Calculated properties

| Crystal | Case | Functional | Remark | 0 K thermochemical threshold energy [eV] |
|---|---|---|---|---|
| ionizing electron–Co(CO)(NO)(PF$_3$) collision producing Co(CO)(NO) + PF$_3$⁺ + 2e in the gas phase | - | r²SCAN-D4//ωB97X-D3(BJ) | not checked against measurements | 12.68 |
| gas-phase dissociative ionization e⁻ + SiF3(NHMe) → SiF2(NHMe) + F⁺ + 2 e⁻ | - | CCSD(T)//ωB97X-D3(BJ) | not checked against measurements | 24.40 |
| the gas-phase dissociative electron attachment e⁻ + WF4Cl → WF3Cl + F⁻ | - | B2GP-PLYP-D3(BJ)//ωB97X-D3(BJ) | not checked against measurements; a ground state's spin is unsure | 1.49 |
| gas-phase electron-impact dissociative ionization e + GeF(NH$_2$)$_3$ → Ge(NH$_2$)$_3$⁺ + F + 2e | - | r²SCAN-D4//ωB97X-D3(BJ) | not checked against measurements | 11.66 |
| the gas-phase ion-pair formation e⁻ + nacnac → CH3NC(CH3)CHCCH3⁻ + NMe⁺ (rearranged) + e⁻ | parent molecule: the neutral radical of the N,N'-dimethyl-2,4-pentanediiminato ligand | r²SCAN-D4//ωB97X-D3(BJ) | not checked against measurements | 10.54 |
| gas-phase ion-pair formation e⁻ + Mo(NtBu)(NH2)2 → Mo(NH2)2⁻ + NtBu⁺ (rearranged) + e⁻ | - | B2GP-PLYP-D3(BJ)//ωB97X-D3(BJ) | not checked against measurements; the double hybrid and the other functionals disagree; a ground state's spin is unsure; spin-contaminated | 10.57 |
| the gas-phase ion-pair formation e⁻ + Ti(C5Me5)(OMe) → Ti(C5Me5)⁺ + OCH3⁻ + e⁻ | - | PBE0-D3(BJ)//ωB97X-D3(BJ) | not checked against measurements | 8.56 |
| the gas-phase dissociative electron attachment e⁻ + SiCpCl2 → SiCl2 + Cp⁻ | - | r²SCAN-D4//ωB97X-D3(BJ) | not checked against measurements | -0.29 |
| GeF$_2$(NH$_2$)⁺ + NH$_2$ + 2e⁻ channel in electron ionization of gas-phase GeF$_2$(NH$_2$)$_2$ | - | B2GP-PLYP-D3(BJ)//ωB97X-D3(BJ) | not checked against measurements | 12.27 |
| the gas-phase dissociative electron attachment e⁻ + SeH(NH2) → SeH⁻ + NH2 | - | ωB97M-V//ωB97X-D3(BJ) | not checked against measurements | 0.25 |
| the gas-phase ion-pair formation e⁻ + PCl2Br → PCl2⁺ + Br⁻ + e⁻ | - | B2GP-PLYP-D3(BJ)//ωB97X-D3(BJ) | not checked against measurements | 7.92 |
| gas-phase dissociative ionization e⁻ + Al(OMe)2 → Al(OMe) + OCH3⁺ (rearranged) + 2 e⁻ | - | B2GP-PLYP-D3(BJ)//ωB97X-D3(BJ) | not checked against measurements | 9.94 |
| gas-phase ion-pair formation e⁻ + GaMe2 → GaMe⁺ + CH3⁻ + e⁻ | - | CCSD(T)//ωB97X-D3(BJ) | not checked against measurements | 9.19 |
| gas-phase dissociative electron attachment e⁻ + Ru(acac)2(CO)2 → Ru(acac)2(CO)⁻ + CO | acac: acetylacetonato | r²SCAN-D4//ωB97X-D3(BJ) | not checked against measurements | 0.86 |
| dissociative ionization of gaseous CF$_3$CH$_2$CHF$_2$ by electron impact to give rearranged CHF$_2$CHCF$_3$⁺, neutral H and 2 outgoing electrons | parent molecule: 1,1,1,3,3-pentafluoropropane | ωB97M-V//ωB97X-D3(BJ) | - | 13.43 |
| gas-phase ion-pair formation e⁻ + CoCl2(py) → CoCl(py)⁺ + Cl⁻ + e⁻ | py: pyridine | ωB97M-V//ωB97X-D3(BJ) | not checked against measurements | 7.08 |